Simulation summary

| crystal | space group | theory | WF [eV] |
|---|---|---|---|
| orthorhombic AgPd6Nb (101) | Cmmm, no. 65 | r2SCAN | 4.8 |